DFT results

With r2SCAN on HSE06 geometries, we obtain for Cu_i–Mg_Si in quartz (SiO2) [P3221, trigonal] (charge +2, spin 3/2, about C1 symmetry, nucleus: Mg with 4 O at 1.91 to 1.95 Å, part of the defect, 1.95 Å from the atom with the most spin) a site spin magnetisation (Voronoi-cell integration) of -0.004 electrons.
Calculations on O_i point defect near the interface of a-ZrO2 on a-Al2O3 (in Al2O3 (amorphous), d = 1.5 Å from interface 1, bonded neighbours 1 Al + 3 Zr and 3 Al + 1 Zr in charge states +2 and -2, respectively) with HSE (remark: one site in one model; a metastable level; not converged with the cell's size; this method missed its lab check) yield a (0/-1) charge transition level above the a-ZrO2 VBM of 2.42 eV, an energy from the 0/-1 transition level up to the amorphous ZrO2 CBM of 2.64 eV, a (0/-1) charge transition level above the a-Al2O3 VBM of 2.42 eV and an energy from the 0/-1 transition level up to the amorphous Al2O3 CBM of 3.02 eV.